intermediate in the aqueous cleavage of the Ga-As bond of Ga(OH)2(H2O)-AsH2 (a cluster model of GaAs) by acid hydrolysis with H3O⁺, 2 further explicit waters, etchant at 1 mol/L, hydrolysis; at this point: with the bond whole and no new group other than water on the metal
functional: B3LYP-D4/C-PCM
Ga–As distance to the leaving group: 2.480 Å